Calculated properties

LaPd6Sn4 (P-6m2) / PBEsol / shear modulus: 24 GPa / elastic modulus (E): 67 GPa
orthorhombic AlOs$_2$Er$_2$ (Immm) / r2SCAN / shear modulus: 42 GPa / elastic modulus (E): 113 GPa
cubic In$_2$Y$_6$O (Fm$\bar{3}$m) / r2SCAN+rVV10 / shear modulus: 37 GPa / elastic modulus (E): 94 GPa
HfZr4C5 (I4/mmm) / r2SCAN / shear modulus: 176 GPa / elastic modulus (E): 423 GPa
hexagonal Nb$_2$Ba$_4$O$_9$ (P6$_3$/m) / r2SCAN / shear modulus: 33 GPa / elastic modulus (E): 88 GPa
ScTi2Co3 (P4/mmm) / r2SCAN / shear modulus: 85 GPa / elastic modulus (E): 213 GPa
InAgGeS4 (#82) / r2SCAN+rVV10 / shear modulus: 20 GPa / elastic modulus (E): 50 GPa
rhombohedral GaPdBa$_2$ (R3m) / r2SCAN+rVV10 / shear modulus: 4 GPa / elastic modulus (E): 11 GPa
LiScSiO4 (Pnma) / r2SCAN+rVV10 / shear modulus: 71 GPa / elastic modulus (E): 177 GPa
tetragonal MnCs$_2$Cl$_5$ (P4/mmm) / r2SCAN+U+rVV10 / shear modulus: 9 GPa / elastic modulus (E): 22 GPa
tetragonal IrLiGe$_4$ (I4/mcm) / r2SCAN+rVV10 / shear modulus: 88 GPa / elastic modulus (E): 207 GPa
monoclinic In$_4$Bi$_2$S$_9$ (P2$_1$/m) / r2SCAN+rVV10 / shear modulus: 22 GPa / elastic modulus (E): 55 GPa